Calculated properties

Q: What does DFT-PBE give for eta2-AlCu (space group C2/m)?
A: The mean bond length at the Cu site for 10-fold coordination is 2.582 Å.

Task: estimate the DFT-PBE result for orthorhombic In6AuCuNi4 (space group Immm).
Answer: mean bond length at the Cu site for 10-fold coordination 2.713 Å